{"formula": "NaBGeO4", "sg": "I-4", "case": "(1 0 0)-oriented surface, d_slab = 4.8 Å", "xc": "mBEEF", "electron affinity [eV]": 1.41}
{"formula": "Cd2MgZnSTe3", "sg": "Cm", "xc": "GGA-PBEsol", "volume [A^3/atom]": 29.9}
{"formula": "Fe5Ga", "sg": "C2/m", "case": "(100) surface, 3.4 Å film", "xc": "r²SCAN+SOC", "work function [eV]": 3.84}
{"formula": "NiPtBi3", "sg": "P2_1/m", "xc": "HSE06", "volume [A^3/atom]": 23.1}
{"formula": "InGaP2", "sg": "Pmc2_1", "case": "(0 1 0)-oriented surface, d_slab = 13.9 Å", "xc": "BLYP+D3(BJ)", "ionization potential [eV]": 4.66}
{"formula": "Mn5Fe", "sg": "P-6m2", "xc": "PBEsol+SOC", "computed energy gap [eV]": 0.00}
{"formula": "CaPtAl", "sg": "P4/nmm", "case": "Sr substituting for Ca, 1 in 8", "xc": "r²SCAN", "substitution energy [eV]": 0.29}
{"formula": "Ba2AuP", "sg": "R3m", "case": "(11-20)-oriented surface, d_slab = 4.6 Å", "xc": "HSE06", "ionization potential [eV]": 3.34}
{"formula": "Ba2CdPoO6", "sg": "Fm-3m", "case": "As substituting for Po, 1 in 4", "xc": "LDA", "computed largest energy gap near the Fermi level [eV]": 1.068, "computed gap between the highest occupied and lowest unoccupied levels [eV]": 0.000}
{"formula": "SrMg2Sn2", "sg": "P4/nmm", "case": "(100) surface, 9.5 Å film", "xc": "LDA", "density of states N(E) averaged over approximately EF ± 0.2 eV [states/eV per atom]": 0.274}
{"formula": "Ta5Si", "sg": "Cmmm", "xc": "OFR2", "density of states N(E) averaged over approximately EF ± 0.4 eV [states/eV per atom]": 0.794}
{"formula": "SrCa5Zn4", "sg": "P4/mmm", "case": "(1 0 1)-oriented surface, d_slab = 10.8 Å", "xc": "r²SCAN+rVV10", "remark": "doubtful: it includes the strain energy of another functional's geometry", "surface formation energy [J/m2]": 0.86}
{"formula": "WRhPt", "sg": "I4mm", "case": "(110) surface, 11.7 Å film", "xc": "GGA-PBEsol", "density of states N(E) averaged over approximately EF ± 0.2 eV [states/eV per atom]": 0.918}
{"formula": "TaW4Mo4", "case": "(100)-oriented film, ≈10-Å-thick layer with the outermost Mo substituted by Ti, indices in the ordered crystal's lattice basis", "xc": "r²SCAN", "density of states N(E) averaged over approximately EF ± 0.2 eV [states/eV per atom]": 0.950}
{"formula": "TaNbCo4", "sg": "Cmc2_1", "xc": "GGA-PBEsol", "volume [A^3/atom]": 12.2}
{"formula": "PbSnSSe", "sg": "Cm", "case": "(010) surface, 12.6 Å film", "xc": "LDA", "ionization potential [eV]": 4.91}